Computed values

We ran r²SCAN on P migration by the interstitial mechanism in ZrSi2 (space group Cmcm) (at rest P takes a site of Si and pushes that atom out, at the highest saddle for diffusion along [100], P next to 5 Si and 2 Zr) and found that its nearest P–Si separation is 2.17 Å, its nearest P–Zr separation is 2.64 Å, its d(P–nearest ideal Si site) is 1.67 Å and its P jump distance is 2.08 Å.